First-principles data

Q: What does RPBE give for the O-containing Σ7 (0001) CSL twist boundary in hcp Ru (boundary loaded with 0.75 solute atoms per nm²) (remark: the same calculation in r2SCAN missed its lab check)?
A: The energy change on moving the solute from its most stable bulk Ru site to the most stable segregation site (negative if bound) is -1.15 eV.